Crystal	Symmetry	Theory	Relative weight of the Rashba component in the HSE06 conduction-band-edge spin texture [%]	Valley splitting at the valence band maximum (HSE06) [meV]	Offset of the smallest direct gap above the band gap from the HSE06 hybrid functional with spin-orbit interaction [eV]
hexagonal Mo3RbSe3	#176	HSE06 with spin-orbit coupling	0.00	0.000	0.03
orthorhombic BiAuCs2	#63	HSE06 with spin-orbit coupling	0.00	0.000	0.10